| Crystal | Symmetry | Functional | Remark | Transverse acoustic velocity v$_{T}$ in polycrystalline form [km s⁻¹] | Debye temperature (elastic) [K] |
|---|---|---|---|---|---|
| Ni$_{2}$Cu$_{3}$AlIn$_{4}$ | Cm | MACE-MPA-0 (machine-learned potential) | - | 2.184 | 286.5 |
| Zr$_{3}$Ti$_{2}$Pt | Cmmm | EAM (force field) | doubtful: it relaxed to a cell whose proportions differ from the given one's by over 8% | 1.879 | 233.2 |
| SrCa2Cu3O6 | C2/m | DFT-r2SCAN | - | 3.762 | 541.7 |
| LaPrSc2Pt4Ge4 | C2/m | MACE-MPA-0 (machine-learned potential) | - | 2.014 | 246.6 |
| Ca$_{4}$MgTeS$_{4}$ | Immm | DFT-PBEsol | - | 3.397 | 393.8 |
| Nb$_{2}$CN | Imm2 | DFT-PBEsol | doubtful: it relaxed to a cell whose proportions differ from the given one's by over 8% | 4.764 | 709.8 |
| Pb10TeSSe8 | P-1 | PET-OMAD-S (machine-learned potential) | - | 1.609 | 174.9 |
| Al$_{5}$NP$_{4}$ | Imm2 | PET-MAD-S 1.6 (machine-learned potential) | - | 4.834 | 608.2 |